Simulation summary

Sc2In2GaN5 (Immm) by SevenNet-l3i5 (machine-learned potential) -> volume 11.9 A^3/atom
SnPt3S5Te3 (P1), P replacing Te (site 3 of 3), substitution level 1/6 by mBEEF -> near-Fermi-level density of states (DOS, window half-width ≈ 0.4 eV) 0.242 states/eV per atom
ordered Rb0.25K0.75Na0.5Li0.5Te (Fmm2) by SCAN (remark: doubtful: it includes the strain energy of another functional's geometry) -> alloy formation enthalpy from the P-4m2 parent compounds K2NaLiTe2 and Rb2NaLiTe2 2.205 meV atom⁻¹
Ir8SiO15 (P1), distant pair by DFT-HSE06 -> near-Fermi-level density of states (DOS, window half-width ≈ 0.4 eV) 0.426 states/eV per atom
SrAg3Ga9 (P-1), neutral Ga vacancy (5-fold site), 26-site supercell by DFT-PBEsol (remark: doubtful: a label or description may not fit the structure that was computed) -> near-Fermi-level density of states (DOS, window half-width ≈ 0.4 eV) 0.336 states/eV per atom
copper (C2/m), substitutional Pt impurity (site 1 of 2), substitution level 1/27 by DFT-r2SCAN -> unit cell dimension a 4.393 Å, b-axis lattice constant 2.538 Å, lattice constant c 6.427 Å, average distance from the impurity site to the 12 nearest atoms 2.577 Å, atomic volume change ΔΩ/Ω_0 1.628 %
SrCa2LaIr (P4/mmm) by DFT-r2SCAN -> formation energy -0.32 eV per atom
Cu2ZnGeS2Se2 (Pmn21), (110)-oriented surface, thickness t = 10.0 Å by vdW-DF3-opt1 (remark: doubtful: it includes the strain energy of another functional's geometry) -> surface energy per unit area 0.41 J/m2